Simulation summary

According to RPBE on rescaled r²SCAN geometries, one helium atom introduced into the amorphous W2N structure (mean over cells, most stable site half filled in equilibrium with ideal He gas) (remark: not checked against measurements; a cell of the glass isn't fully settled; a learned potential made the glass) has a log₁₀ P (gas pressure P in bar) at 25 °C of 26.7, a log₁₀ P (gas pressure P in bar) at 100 °C of 22.5 and a log₁₀ P (gas pressure P in bar) at 400 °C of 15.2. According to RPBE on rescaled r²SCAN geometries, one nitrogen atom introduced into the amorphous Ta50Si20N30 structure (averaged over cells, 50% occupancy of the most stable site in equilibrium with ideal N2 gas) (remark: not checked against measurements; the glass itself settled at a site, which makes this unsure; a learned potential made the glass) has a log₁₀ P (gas pressure P in bar) at 25 °C of -21.4, a log₁₀ P (gas pressure P in bar) at 100 °C of -15.3 and a log₁₀ P (gas pressure P in bar) at 400 °C of -4.4.